DFT results

[r2SCAN+D3(BJ)] Pt3HfS8 (C2/m): lattice constant a = 11.29 Å, lattice constant b = 7.045 Å, lattice constant c = 8.301 Å
[EAM (force field)] Ni4Pt5Co4 (I4/m): bulk modulus = 201 GPa
[DFT-r2SCAN] Ga3Pt2Mg4, film, in (100) orientation,, ~14 Å thick, indexed on the ordered crystal's axes, outermost Mg replaced by In: theoretical band gap = 0.00 eV
[WC] Ga4CaO7 (C2/c) (remark: doubtful: it includes the strain energy of another functional's geometry): energy of formation = -2.03 eV/atom